Computed values

Formula & Case & Method & Remark & Result \\
\hline
H$_{2}$O$_{2}$ oxidation of the Ge–Ge linkage of Ge(GeH$_{3}$)$_{3}$-GeH$_{3}$ (a molecular model of germanium) in water & oxidation in a single elementary step, 1 molar etchant, 3 more waters included explicitly & ωB97M-V/SMD//B3LYP-D4 & this method missed its lab check; probably too high, as this functional overestimates saddles with a long O-O bond & electronic energy of the transition state relative to the separated reactants (2 Ge-O bonds form, Ge-Ge breaks, O-O breaks and H transfer) 127.2 kJ/mol \\
the gas-phase reaction AlCl2(NMe2) → AlHCl2 + MeN=CH2 & - & PBE0-D3(BJ) & - & transition-state imaginary wavenumber (magnitude) 564 cm-1; breaking C-H bond length in the transition state 1.774 Å; breaking Al-N bond length in the transition state 1.929 Å; R$_{TS}$(Al-H) for bond formation 1.694 Å \\